As2 Ga1 In4 P3 (Cm), Ga_P (q = 0) (site 2 of 3), 30-atom supercell, elemental reference states by GGA-PBEsol => formation energy 2.1 eV
Ge5 Sn7 (Pmm2), As_Ge (site 4 of 5), 20% As doping by rev-vdW-DF2 => density of states within about 0.4 eV of the Fermi level 0.175 states/eV per atom
S6 Se1 Sn4 Te1 (R3m) by MACE-MPA-0+D3(BJ) (machine-learned potential) => bulk modulus 45 GPa
CuAu-ordered GaSb₀.₅As₀.₅ by PET-MAD-S 1.6 (machine-learned potential) => volume 26 Å³/atom